Calculated properties

According to HSE, a substitutionally disordered alloy of Cu₂CdSi₀.₁₂₅Ge₀.₈₇₅S₄ [#31] has a computed band gap with spin-orbit coupling of 1.74 eV and a computed gap bowing of 0.12 eV.